Simulation summary

| Formula | Symmetry | System | Theory | Frequency below which heat is carried in 100 nm grains (50%) [cm-1] | Frequency below which heat is carried in 100 nm grains (90%) [cm-1] |
|---|---|---|---|---|---|
| YVF7 | P2_1/c, no. 14 | at 300 K | r2SCAN+U | 59 | 482 |
| MgB2C2 | Pnnm | at 300 K | r2SCAN | 403 | 745 |
| Ca2NiN2 | I4/mmm, no. 139 | at 300 K | r2SCAN | 129 | 248 |
| AgZnGaS3 | Cm | at 300 K | r2SCAN | 54 | 135 |
| NiAs-type manganese selenide | P6_3/mmc, no. 194 | at 300 K | r2SCAN | 91 | 154 |
| zircon-type holmium arsenate | - | at 600 K | r2SCAN | 76 | 256 |
| Ca3Mo2O7 | Cc, no. 9 | at 300 K | r2SCAN+U | 84 | 231 |
| chalcopyrite magnesium silicon nitride | I-42d, no. 122 | at 600 K | r2SCAN | 186 | 392 |
| Cu6WSiS8 | P6_3mc, no. 186 | at 600 K | r2SCAN | 41 | 57 |
| Mg3MnN4 | Pmn21 | at 300 K | r2SCAN | 132 | 267 |
| SrGaTaO5 | C2/c, no. 15 | at 300 K | r2SCAN | 79 | 326 |
| Co2AlO4 | Imma, no. 74 | at 600 K | r2SCAN+U | 133 | 347 |